Simulation summary

Crystal & Space group & System & Functional & Remark & Result & lab value \\
\hline
orthorhombic InCd$_{2}$PN$_{4}$ & Pmn2$_{1}$ & - & r2SCAN meta-GGA & doubtful & average high-frequency dielectric constant 6.031; static refractive index n(0) averaged over directions 2.456 & - \\
K2TlInCl8 & I-4 & at 1 GPa & r2SCAN+D3(BJ)-ATM & - & average high-frequency dielectric constant 2.865; static refractive index n(0) averaged over directions 1.693; n$_{e}$ − n$_{o}$ -0.011 & - \\
YTlSe2 & R-3m & - & DFT (PBEsol) & - & average high-frequency dielectric constant 8.647; static refractive index n(0) averaged over directions 2.941 & - \\
chalcopyrite AgGaS2 & I-42d & -4.5% biaxial strain in the (001) plane & DFT (PBEsol) & doubtful & average high-frequency dielectric constant 7.883; static refractive index n(0) averaged over directions 2.808 & unstrained AgGaS2 (chalcopyrite, I-42d): electronic permittivity = 5.7, refractive index = 2.32 \\
tetragonal ZrGeO$_{4}$ & I4$_{1}$/amd & - & r2SCAN+D3(BJ) & - & average high-frequency dielectric constant 4.157; static refractive index n(0) averaged over directions 2.039; n$_{e}$ − n$_{o}$ 0.089 & - \\
orthorhombic HfNa$_{2}$Rb$_{2}$Te$_{4}$ & C222 & - & r2SCAN+D3(BJ) & - & average high-frequency dielectric constant 3.956; static refractive index n(0) averaged over directions 1.989 & - \\
tetragonal SnSrO$_{3}$ & I4/mcm & - & r2SCAN meta-GGA & - & average high-frequency dielectric constant 3.958; static refractive index n(0) averaged over directions 1.990; n$_{e}$ − n$_{o}$ 0.017 & - \\
MgCdS2 & Pc & - & DFT (PBEsol) & - & average high-frequency dielectric constant 5.513; static refractive index n(0) averaged over directions 2.348 & - \\